DFT results

## Ni8GaGe2 (space group C2/m)
r²SCAN results
shortest Ni–Ge distance: 2.31 Å
shortest Ni–Ga distance: 2.43 Å

## Zr2FeSi2 (space group C2/m)
r²SCAN results
shortest Fe–Si distance: 2.29 Å
shortest Zr–Si distance: 2.72 Å